Simulation summary

## hexagonal La₃Ca₂Ge₃(0001) slab [P6₃/mcm]
r²SCAN results
work function: 2.32 eV

## tetragonal PdHg₄Mg₁₁Te₁₆ [I4̄2m]
HSEsol results
theoretical band gap: 0.82 eV

## monoclinic Pt₁₇PdS₃₆ [P2/m]
HSE06+D3 results
volume: 17.1 Å³ per atom

## orthorhombic Al₂Ir₄Ta₃Sb₃(011) slab [Fmm2]
r2SCAN+rVV10 results
remark: may be polar
surface energy: 2.08 J/m²

## Cs3RbSc12Hf8N24 [P-3m1]
r²SCAN results
remark: with most of the surface rearranged
mean surface energy of the equilibrium shape: 1.27 J/m²
flatness of the equilibrium shape: 1
elongation of the equilibrium shape: 1.09
formation energy of a 5 nm particle: -1.675 eV per atom

## tetragonal GaLiSe₂ [P4₁2₁2]
r2SCAN+rVV10 results
density: 4.07 g/cm³
energy above competing phases: 47 meV/atom
cohesive energy: 3.51 eV/atom
observed: GaLiSe2 (Pna21): density = 4.24 g/cm³ (single crystal, calculated from X-ray cell)

## Ac5Si4 [Pnma]
r²SCAN results
mean surface energy of the equilibrium shape: 0.83 J/m²
share of the equilibrium shape on its main form of face: 21 %
flatness of the equilibrium shape: 1.07
elongation of the equilibrium shape: 1.06
formation energy of a 5 nm particle: -0.431 eV per atom

## orthorhombic Pt₂ZrY [Amm2]
r²SCAN results
net magnetic moment: 0.00 μB per atom

## orthorhombic Sr₃TeS₂ [Immm]
HSE results
theoretical least direct gap: 3.00 eV
theoretical band gap with spin-orbit coupling: 2.52 eV

## monoclinic AlScSr₂Li₂N₄ [P2₁]
r²SCAN results
net magnetic moment: 0.00 μB per atom

## monoclinic RhSr₂₄Si₇O₈ [Pm]
r2SCAN+rVV10 results
volume: 25.2 Å³ per atom

## rhombohedral PuYN₂ [R3̄m]
r²SCAN results
volume: 14.9 Å³ per atom

## cubic Ta₂₆NdC₂₇ [Fm3̄m]
r²SCAN results
volume: 11.3 Å³ per atom

## monoclinic MoCrO₆ [P2₁/c]
r2SCAN+rVV10 results
density: 3.85 g/cm³
cohesive energy: 5.23 eV/atom

## monoclinic MoHgO₄ [C2/c]
r2SCAN+U results
formation energy: -1.49 eV per atom

## orthorhombic Ag₂Sr₂SeSF₂ [Pmma]
r2SCAN+rVV10 results
shear modulus: 32 GPa
Young's modulus: 82 GPa